Simulation summary

- CuAu-ordered InGaSb2: HSE06 (remark: doubtful: it includes the strain energy of another functional's geometry) mixing enthalpy with respect to F-43m InSb and F-43m GaSb 17.14 meV per atom